| crystal | space group | case | functional | remark | result |
|---|---|---|---|---|---|
| cubic GaP | - | indium at the gallium position (In_Ga), in the q = 0 charge state | r2SCAN | such values missed their lab check, which had only other elements; one k-point can split like atoms by about 0.3 eV | initial-state P 2p core-level binding-energy shift relative to the perfect crystal, averaged over 4 atoms 2.5 Å from the defect center -0.10 eV; initial-state Ga 2p core-level binding-energy shift relative to the perfect crystal, averaged over 12 atoms 3.9 Å from the defect center -0.02 eV |
| zinc-blende InP | F-43m | Mg on In's site next to interstitial H, charge 0 | r2SCAN | such values missed their lab check, which had only other elements; one k-point can split like atoms by about 0.3 eV | initial-state P 2p BE shift vs. pristine bulk (one atom, 2.4 Å from defect center) 0.54 eV; initial-state P 2p core-level binding-energy shift relative to the perfect crystal, averaged over 3 atoms 2.8 Å from the defect center -0.39 eV; initial-state In 3d core-level binding-energy shift relative to the perfect crystal, averaged over 3 atoms 3.9 Å from the defect center 0.09 eV; initial-state In 3d core-level binding-energy shift relative to the perfect crystal, averaged over 4 atoms 4.2 Å from the defect center -0.03 eV; initial-state In 3d core-level binding-energy shift relative to the perfect crystal, averaged over 3 atoms 4.6 Å from the defect center -0.05 eV |